crystal, system, functional, ground-state partial charge on Hf from Bader analysis [e], "Bader charge on Hf in the core-hole state, including the charge of the hole [e]"
clean monoclinic HfO2(-111) surface, "surface Hf atom (bonded to 6 O, and to C of the adsorbate; 0.8 Å below the adsorbate-free surface's top heavy atom) beside intact adsorbed InMe3, surface concentration Γ = 0.76 nm⁻²", r2SCAN on r2SCAN+rVV10 geometries, 2.64, 2.73